First-principles data

vdW-DF2 gives MeSO3H adsorbed on bare TiN(100) (coverage 0.86 per nm², intact) (remark: at best metastable, as a reacted form is lower in r2SCAN+rVV10) a shortest O_ads–Ti_surf bond distance of 2.45 angstrom.